Computed values

With RPBE, we obtain for orthorhombic GeMn2Ru in Ama2, #40 (remark: doubtful) a net magnetization of 0.50 μ_B/atom.
Calculations on a film with its surfaces parallel to the (001) planes of AgAu4 (roughly 7 Å in thickness, a {110} face of the cubic parent, outermost gold substituted with nickel) with PBE yield a net magnetization of 0.19 μ_B/atom.
With HSE06, we obtain for orthorhombic Hf3N4V in Cmmm, #65 a net magnetization of 0.23 μ_B/atom.
With PBE+D2, we obtain for a film with its surfaces parallel to the (0001) planes of Mn3Sn (t ≈ 8 Å, outermost Mn atoms replaced with Ni) a net magnetization of 1.19 μ_B/atom.
With PBE, we obtain for a (11-20)-oriented rhombohedral AgCrSe2 surface in R3m, #160 (film 5.6 angstroms in thickness) a net magnetization of 0.75 μ_B/atom.
With rev-vdW-DF2, we obtain for a (110)-oriented cubic CoMoTa2 surface in Fm-3m, #225 (film 8.9 angstroms in thickness) a net magnetization of 0.11 μ_B/atom.
With LDA, we obtain for a (100)-oriented Cu2Sb-type AlGeMn surface in P4/nmm, #129 (film 9.6 angstroms in thickness) a net magnetization of 0.79 μ_B/atom.
Calculations on a (11-20)-oriented AlB2-type B2Cr surface (film 7.4 angstroms in thickness) with PBEsol yield a net magnetization of 0.12 μ_B/atom.